First-principles data

LAK gives ordered Hf0.5Ti0.5VO4 (space group Imm2) (+1.6% biaxial strain in the (001) plane, other dimensions held) a total magnetic moment per atom of 0.2 μ_B/atom.